Computed values

| formula | symmetry | case | functional | e²qQ/h of ²⁷Al [MHz] | net spin within the atom's Voronoi cell [electrons] |
|---|---|---|---|---|---|
| wurtzite AlN | P63mc | Sc on Al's site next to interstitial N, charge 0, spin 1/2, about Cs symmetry, nucleus: Al with 4 N at 1.81 to 1.87 Å, 1.81 Å from the atom with the most spin, mean of 2 alike | PBEsol on HSE06 geometries | 4.80 | 0.026 |